* monoclinic ordered Hf0.8Zr0.2S2 in C2/m, monoclinic: PBE+D3(BJ) harmonic average of the effective mass of holes over crystal directions 0.650 m₀